First-principles data

crystal & symmetry & system & expt. & method & remark & calculated energy gap [eV] \\
\hline
TiTaSnS6 & Cm & on the lattice of HfTaSnS6 & - & rev-vdW-DF2 & - & 0.00 \\
ScB12 & Fm-3m, cubic & - & ScB12 (phase not stated): band gap 0 eV (a metal, no gap) & DFT-HSE06 & - & 0.00 \\
SrMg2Au2Al2 & R-3m, rhombohedral & - & - & DFT-HSE06 & - & 0.00 \\
B2SbAs & Cm, monoclinic & - & - & GW (G0W0 from r2SCAN) & - & 1.28 \\
MgNiGa & I4mm, tetragonal & - & - & DFT (LDA) & - & 0.00 \\
Ca2Au2AsSb & P3m1, trigonal & (0001)-plane biaxial strain: +3% & - & DFT-PBEsol & - & 0.00 \\
SrPbSnO4 & Cmcm, orthorhombic & - & - & DD-RSH-CAM & - & 4.54 \\
VCo2Pt & P4/mmm, tetragonal & - & - & DFT-r2SCAN & doubtful & 0.00 \\
Ni6SiGe & P4/mmm & P4/mmm order with 33% unlike pairs & - & DFT-HSE06 & - & 0.00 \\
AsTe & Fm-3m, cubic & +0.5% [001] uniaxial strain & - & HISS+SOC & - & 0.00 \\
CdMg7S6Se2 & P3m1, trigonal & - & - & HSEsol & - & 3.29 \\
Zr3S2Se2Te2 & P3m1, trigonal & - & - & HSE06+D3(BJ) & - & 0.00 \\